Simulation summary

When two paired substitutional Sc on Al sites at the 180° domain boundary on the (213̄0) plane in wurtzite AlN (IDB* inversion domain boundary, kinks every 2½ unit cells, wall step by motion of these kinks, defect charge 0, positions (0.333, 0.667, 0) and (-0.667, -0.333, 0) in units of the nonpolar parent's lattice vectors, 1 defect per 123 Å² of wall) is calculated with r2SCAN on r2SCAN+rVV10 geometries (remark: not checked against measurements), the defect–domain-wall binding energy (positive = attractive) is 0.048 eV and the defect energy offset between the two domains, magnitude is 0.000 eV.
We ran r2SCAN+rVV10 on rescaled rev-vdW-DF2 geometries on Mg in place of one Al atom 2.1 Å below the Al/Co-terminated CoAl(110) surface (remark: the same calculation in rev-vdW-DF2 missed its lab check on pure metals; the slab may have a lower magnetic state) and found that its substitutional formation energy E_form (Mg supplied by solid magnesium, Al removed to solid aluminum) is 1.80 eV and its impurity segregation energy, E(this site) − E(same site type 4.1 Å deep) is 0.16 eV.
When gaseous SnF2(OH)⁺ (singlet, cation of: difluoro(hydroxo)tin) is calculated with ωB97X-D3(BJ), the zero-point energy is 0.477 eV, the lowest vibrational frequency in the harmonic approximation is 135 cm^-1 and the largest harmonic wavenumber is 3758 cm^-1.
We ran binary-encounter-Bethe (BEB) theory on Hartree-Fock orbitals with an ωB97M-V threshold on gaseous WCl3(NH2) (name: amidotrichlorotungsten) (remark: not checked against measurements; Hartree-Fock's electronic state may differ from DFT's) and found that its maximum total ionisation cross section by electron impact is 15.8 Å² and its electron ionization (EI) cross-section peak energy is 74 eV.
We ran LDA on a (111) superlattice of perovskite SrTiO3 and LaAlO3 (2 and 2 cation planes in turn, stress-free, space group P1, pseudocubic axes a ≤ b ≤ c) (remark: not checked against measurements; functionals give different space groups; omits the quantum motion that keeps real SrTiO3 non-polar) and found that its mean polar off-centring of titanium along the a axis is 0.030 Å, its polar displacement parallel to b averaged over titanium sites is 0.032 Å and its mean Ti polar displacement ⟨uc⟩ is 0.028 Å.
When F_Mo in Mo₃Si(110) (Si-terminated, site depth 2.4 Å) is calculated with BEEF-vdW on rescaled rev-vdW-DF2 geometries (remark: the same calculation in rev-vdW-DF2 missed its lab check on pure metals), the E_f(F_Mo) vs. HF(g) − 0.5 H₂(g) and solid Mo is 3.30 eV and the impurity segregation energy, E(this site) − E(same site type 4.1 Å deep) is -0.16 eV.
When the gas-phase dissociative ionization e⁻ + AsH2(NHtBu) → AsH2 + NHtBu⁺ (rearranged) + 2 e⁻ is calculated with CCSD(T)//ωB97X-D3(BJ) (remark: not checked against measurements), the reaction threshold energy from thermochemistry at 0 K is 7.56 eV.
We ran LAK on r2SCAN geometries on an O atom (bonded to 2 In, 1 Ga and 1 Zn; 2.78 Å from the defect) at an O vacancy holding one H (charge +1; as H on metal; the missing O was bonded to 1 Ga and 3 Zn; nearest metals Ga at 1.7 Å, Zn at 1.9 Å, Zn at 2.5 Å, Zn at 2.6 Å and Zn at 3.2 Å) in In-Ga-Zn oxide (amorphous, 1:1:4 metal atomic ratio) (remark: such values missed their lab check; a learned potential made the glass; includes a lasting rearrangement of the glass) and found that its electric quadrupole coupling constant C_Q of the O-17 nucleus is -1.75 MHz.
We ran PBE0-D3(BJ)//ωB97X-D3(BJ) on electron-impact dissociative attachment of SeH(NCO) gas forming Se(NCO) and H⁻ (remark: not checked against measurements) and found that its reaction threshold energy from thermochemistry at 0 K is 2.32 eV.
When a nitrogen interstitial defect in m-zirconium dioxide (charge +2, spin 1/2, about C1 symmetry, nucleus: Zr with 7 O at 2.02 to 2.26 Å and 1 N at 2.61 Å, 2.61 Å from the atom with the most spin) is calculated with HSE06 (remark: the isotropic part is numerically unsure by about 3 MHz; the isotropic part lacks core polarization), the ⁹¹Zr isotropic hyperfine coupling constant is -8.47 MHz.
When Ti(NH₂)I* → Ti(NH₂)* + I* on N/Ti-terminated TiN(100) is calculated with optB88-vdW//rev-vdW-DF2 (remark: the same calculation in rev-vdW-DF2 missed its lab check; the top lies below the separated reactants or products), the forward activation barrier from the adsorbed reactant is 1.28 eV.
When H₂O adsorbate on TaSi₂(101̄2), Si-terminated is calculated with r2SCAN+rVV10//rev-vdW-DF2 (remark: the same calculation in rev-vdW-DF2 missed its lab check on binding energies), the harmonic Gibbs free energy of adsorption at 10 Pa and 200 °C is 0.55 eV, the harmonic Gibbs free energy of adsorption at 10 Pa and 300 °C is 0.77 eV and the harmonic Gibbs free energy of adsorption at 10 Pa and 400 °C is 0.97 eV.
When interstitial H in amorphous In-Ga-Zn oxide (In:Ga:Zn = 2:3:1) (mean over samples) is calculated with r2SCAN (remark: a learned potential made the glass; not checked against measurements; the RPA puts such levels lower in energy), the +1/-1 charge-state transition level measured downward from the CBM (each charge at its preferred site, non-hydride configurations excluded at -1) is -0.96 eV.
We ran r2SCAN-D4//ωB97X-D3(BJ) on the gas-phase ion-pair formation e⁻ + Rh(thd) → Rh⁺ + thd⁻ + e⁻ (thd: 2,2,6,6-tetramethyl-3,5-heptanedionato) (remark: not checked against measurements; a ground state's spin is unsure; an atom's spin-orbit lowering may be too small) and found that its reaction threshold energy from thermochemistry at 0 K is 8.37 eV.
When interstitial Co in 4H-SiC in P63mc (4H polytype, charge 0, spin 1/2, about Cs symmetry) is calculated with HSE06 (remark: this charge is never the stable one), the summed spin population Σρ(C) is 0.14 electrons, the summed spin population Σρ(Co) is 0.87 electrons and the summed spin population Σρ(Si) is -0.01 electrons.
We ran r2SCAN on a pair made of a substitutional palladium impurity and a hydrogen interstitial defect in silicon (charge -1, C1 but nearly Cs symmetry, local vibrational mode: the only one, mainly a stretch of Pd-H) (remark: the structure may be metastable in r2SCAN; the ground state's spin is unsure) and found that its H→D isotope shift of the defect's harmonic vibrational frequency is -534.8 cm^-1 and its H/D wavenumber ratio in the harmonic approximation on deuteration of the defect is 1.409.
When silicon substituting for aluminum in aluminum nitride (defect charge +1, conc. 1E20 cm-3, temp. 300 K, relaxation-time approx., w/o free-carrier scattering) is calculated with PBEsol (partly with r2SCAN force constants) + T-matrix and Boltzmann transport (remark: the same calculation in r2SCAN missed its lab check on dopants that give free carriers; the defect's scattering is probably a little low), the frequency at which the cumulative κL reaches 50% of its total is 4.7 THz and the phonon mean free path (MFP) at which cumulative κ reaches 50% of the total is 290 nm.
We ran ωB97X-D3(BJ) on the transition state of the gas-phase addition OsO4 + SiH4 → OsH(O)3(SiH3O) (singlet path) and found that its r(Si–H) for the bond being broken is 1.67 Å, its Mayer bond order of the breaking Si–H bond is 0.52, its Os···H separation in the nascent bond is 1.87 Å, its MBO of the forming Os–H bond is 0.37, its Si···O separation in the nascent bond is 1.90 Å and its MBO of the forming Si–O bond is 0.57.
We ran HSE06 (relaxed in HSE06) + transition-state theory with r2SCAN prefactors on O-vacancy defect in low-density a-InGaZnO₄ (5.24 g cm⁻³) (sample average) (remark: a learned potential made the glass; not checked against measurements) and found that its Arrhenius activation energy of the defect diffusivity (q = +2, 100–400 °C) is 1.67 eV.
When mercury substituting for gallium in gallium(III) nitride (total magnetic moment 1 μB for q = 0 and 0 μB for q = -1) is calculated with HSE06 (remark: such values missed their lab check), the E_rel (q = 0, from the q = -1 geometry) is 0.36 eV, the dimensionless Huang–Rhys coupling constant S for the defect relaxing in charge state 0 from its charge -1 geometry is 11, the effective phonon energy at charge 0, 0/-1 configuration coordinate is 25 meV, the E_rel (q = -1, from the q = 0 geometry) is 0.44 eV, the dimensionless Huang–Rhys coupling constant S for the defect relaxing in charge state -1 from its charge 0 geometry is 12 and the effective phonon energy at charge -1, 0/-1 configuration coordinate is 29 meV.
When CH₃CHCH₂ on the (0001) surface of ruthenium is calculated with RPBE//rev-vdW-DF2 (remark: the same calculation in rev-vdW-DF2 missed its lab check), the surface binding energy of the adsorbate, Eb (negative if bound) is -0.36 eV and the formation energy ΔEf with respect to gaseous CH₄ and H₂ is 2.68 eV.
We ran transition-state theory on PBE0-D3(BJ) on the gas-phase reaction SiEt4 + H2O → SiEt3(OH) + C2H6 (remark: not checked against measurements; the barrier from the reactants' complex may be much higher) and found that its log10 of the effective first-order rate constant in s⁻¹ for 100 Pa of coreactant at 200 °C is -19.7, its log10 of the effective first-order rate constant in s⁻¹ for 100 Pa of coreactant at 300 °C is -15.7 and its log10 of the effective first-order rate constant in s⁻¹ for 100 Pa of coreactant at 400 °C is -13.0.
We ran rev-vdW-DF2//r2SCAN+rVV10 on MoO₂Cl₂ adsorption on clean P4_2/mnm TiO₂(110) (coverage 0.87 per nm², reacted: split into MoO2Cl (on O and Ti) and Cl (on Ti), 1 Mo-Cl bond opened) (remark: not checked against measurements; depends on the slab's thickness; other products may be lower) and found that its reactive adsorption energy E_ads vs. gas-phase adsorbate (more negative = stronger binding) is -1.65 eV.
When a Cl atom (bonded to W, and to Ru of the surface; Cl-W 2.42 Å, Cl-surface Ru 2.44 Å) of intact adsorbed WOCl4 on bare RuAl(110) surface (coverage = 1.00/nm2) is calculated with RPBE ΔSCF on r2SCAN+rVV10 geometries (remark: not checked against measurements; at best metastable, as a reacted form is lower), the Cl 2p3/2 CLS vs. W-bonded Cl in gas-phase WOCl₄ (WF of the adsorbate-free surface added) is -2.68 eV.
When AlCl(ads) on RhAl(110) with Al/Rh termination is calculated with detailed balance with unit sticking on RPBE//rev-vdW-DF2 (remark: the same calculation in rev-vdW-DF2 missed its lab check on binding energies), the log10 k_des (s⁻¹) at 200 °C is -11.8, the log10 k_des (s⁻¹) at 300 °C is -7.0 and the log10 k_des (s⁻¹) at 400 °C is -3.7.
We ran r2SCAN + a Boltzmann size-effect model on B2 ScAg in Pm-3m ((001) top surface, current in that plane and perpendicular to [100], single crystal with fully diffuse surfaces) (remark: not checked against measurements; its bulk resistivity comes from a calculation that missed its lab check) and found that its resistivity of a 5 nm wide square wire at 295 K is 29.7 uOhm cm, its resistivity of a 10 nm wide square wire at 295 K is 24.4 uOhm cm and its resistivity of a 20 nm wide square wire at 295 K is 21.7 uOhm cm.
We ran PBE0-D3(BJ)//ωB97X-D3(BJ) on the gas-phase dissociative ionization e⁻ + SiHMe(OEt)2 → SiMe(OEt)2 + H⁺ + 2 e⁻ (remark: not checked against measurements) and found that its reaction threshold energy from thermochemistry at 0 K is 17.47 eV.
When the gas-phase dissociative ionization e⁻ + Ge(OEt) → Ge + OEt⁺ (rearranged) + 2 e⁻ is calculated with r2SCAN-D4//ωB97X-D3(BJ) (remark: not checked against measurements; an atom's spin-orbit lowering may be too small), the reaction threshold energy from thermochemistry at 0 K is 10.03 eV.
When the gas-phase reaction GeH3(NEtMe) → GeH3(NHMe) + C2H4 is calculated with r2SCAN-D4//PBE0-D3(BJ) (remark: not checked against measurements), the reaction enthalpy at 298 K is 82.1 kJ mol⁻¹.
We ran r2SCAN+rVV10 with HSE06 band edges on Ga on Mo's site in 2H-MoS2 in P63/mmc (with the pure elements as reservoirs) (remark: not checked against measurements) and found that its defect formation energy E^f for a mid-gap Fermi level is 4.47 eV and its equilibrium charge state for a mid-gap Fermi level is -1 e.
When the gas-phase dissociative ionization e⁻ + Ir(CO)3 → Ir(CO)2 + CO⁺ + 2 e⁻ is calculated with PBE0-D3(BJ)//ωB97X-D3(BJ) (remark: not checked against measurements), the reaction threshold energy from thermochemistry at 0 K is 15.61 eV.
When S substituting for Si at the coincidence interface of C54 TiSi2(001) with Ru(0001) (substituting on the most open Si site, one solute atom per 0.79 nm², matched at 1:3 surface cells, rotated by 29.9°, Ru strained by 2% and 1.4%, with a the shortest axis and c the longest) is calculated with r2SCAN (remark: not checked against measurements; an idealized interface, with no sites tried inside the Ru), the segregation energy relative to a substitutional site in bulk TiSi₂ (negative = favorable segregation) is -0.19 eV.